Simulation summary

Within LDA, a (001)-oriented B1 AgCl surface (14.0 Å film) (remark: doubtful: it includes the strain energy of another functional's geometry) is found to have a surface energy σ of 0.40 J m-2.

Within GGA-PBE, La2YAl3O9 [P-3m1] is found to have a hole effective mass (harmonic mean over directions) of 0.856 mₑ.

IrRu2Fe6Ni3 [#65] was studied in GGA-PBE, where its maximum atom-resolved spin moment equals 2.302 μ_B.

a (11-20)-oriented In3GaN4 surface [#160] (6.9 Å film) was studied in r²SCAN, where its electron affinity χ equals 4.56 eV.

The point defect v_S^{×} (site 3 of 4) in W3S4Se2 [#8] (27-atom cell) was studied in r2SCAN0, where its theoretical max. energy gap near EF equals 1.883 eV and its theoretical occupied-unoccupied gap equals 1.883 eV.

Within PET-OMat-S (machine-learned potential), the (101) surface of NiGa2Se4 [I-42m] (4.9 Å film) is found to have a surface energy σ of 0.37 J m-2.

The point defect N_O (site 3 of 4) in Ge3SiO8 [#10] (3.12% N) was studied in GGA-PBE, where its unit-cell parameter a equals 4.429 Å, its cell parameter along the b axis equals 2.856 Å, its unit-cell parameter c equals 8.880 Å, its average nearest-neighbor distance at the 3-coordinate dopant site equals 1.890 Å and its lattice volume change on a per-atom basis equals 0.464 %.

The point defect v_Al^{×} (8-fold site) in IrCu2Al3 [#65] (24-atom cell) was studied in rSCAN, where its density of states within about 0.4 eV of the Fermi energy equals 0.228 states/eV per atom.

Ge substituting for P in hexagonal Li3P [P63/mmc] (under +2% of biaxial strain in the (0001) plane, 25% Ge) was studied in GGA-PBEsol, where its unit-cell parameter a equals 4.314 Å, its unit-cell parameter c equals 7.671 Å, its average nearest-neighbor distance at the 11-coordinate dopant site equals 2.731 Å and its lattice volume change on a per-atom basis equals 2.328 %.

a (001)-oriented gamma-SnF2 surface (8.2 Å film) was studied in GGA-PBEsol, where its surface energy σ equals 0.08 J m-2.

Within GGA-PBEsol, SiAl7 [#123] is found to have a unit-cell parameter a of 5.673 Å and a unit-cell parameter c of 3.947 Å.

Within HSE, the point defect v_As^{×} (site 2 of 2) in Al2AsSb [#8] (32-atom cell) (remark: doubtful) is found to have a M_tot per cell of 0.000 μ_B and a maximum atom-resolved spin moment of 0.000 μ_B.

The (100) surface of LaAlO3 [I4/mcm] (5.4 Å film) was studied in GGA-PBE, where its E_vac − E_VBM equals 5.65 eV.

Within r²SCAN, a (110)-oriented Ta3Ti surface [#225] (7.0 Å film) is found to have a theoretical Eg of 0.00 eV.

The (11-20) surface of MgCdTe2 [P3m1] (7.0 Å film) was studied in HSE06@PBE, where its electron affinity χ equals 3.29 eV.

Within PET-OMat-S+D3(BJ) (machine-learned potential), Sc6AlInN8 [#6] is found to have a compression modulus of 205 GPa.

The point defect Se_Te^{×} in PtSeTe [#156] (27-atom cell, from the pure elements) was studied in PET-OMAD-S (machine-learned potential), where its E_form equals 0.00 eV.

Within PBE+D3, a (010)-oriented Cd2ZnS2Se surface [#44] (18.2 Å film) (remark: doubtful: it includes the strain energy of another functional's geometry) is found to have a surface energy σ of 0.59 J m-2.

a (10-10)-oriented VMoN2 surface [#164] (9.6 Å film) was studied in GGA-PBEsol, where its density of states within about 0.2 eV of the Fermi energy equals 0.493 states/eV per atom.

a (101)-oriented KNi2Se2 surface [#139] (7.4 Å film) was studied in r²SCAN, where its surface energy σ equals 0.40 J m-2.

The point defect Ge_As (site 3 of 3) in Al6PAs3Sb2 [#1] (1 in 6) was studied in LDA (remark: doubtful: it includes the strain energy of another functional's geometry), where its substitutional energy equals 1.40 eV.

TaSnSe4 [#164] was studied in r2SCAN+rVV10, where its density of states within about 0.4 eV of the Fermi energy equals 0.304 states/eV per atom.

Within GGA-PBE, Au2S3I [R-3m] is found to have a density of states within about 0.4 eV of the Fermi energy of 0.591 states/eV per atom.

Within r2SCAN+D3(BJ), Mo2SSe3 [#156] is found to have a unit-cell parameter a of 3.268 Å and a unit-cell parameter c of 12.83 Å.